Calculated properties

Crystal, Space group, Case, Method, Remark, Change in harmonic wavenumber when the defect's carbon-12 atom is replaced by carbon-13 [cm-1], Harmonic ¹⁴N → ¹⁵N isotope shift for an N atom 1.44 Å from the defect C atom [cm-1]
β-Si3N4, "P63/m, hexagonal", "oxygen incorporated on the nitrogen sublattice adjacent to carbon incorporated on the silicon sublattice, charge 0, Cs symmetry, local vibrational mode: the only one, mainly a stretch of N-C", DFT (r2SCAN), may lie within the host's longitudinal optical band, -23.5, -8.5